Calculated properties

compound; symmetry; case; functional; remark; result
C15 ScAl2; Fd-3m; at 5 GPa; PBE; -; density of states within about 0.2 eV of the Fermi level 0.598 states/eV per atom
FeMnLaGe₂; I4̄m2, no. 119; -; RPBE; doubtful; net moment 0.49 μB/atom